Simulation summary

Compound  Symmetry  Case  Theory  Energy relative to the unstrained cell [meV/atom]  Mean in-plane stress, positive in tension [GPa]
ordered Ge0.125Si0.875  Amm2  +0.5% isotropic strain within the (100) plane  Tersoff (force field)  0.613  0.963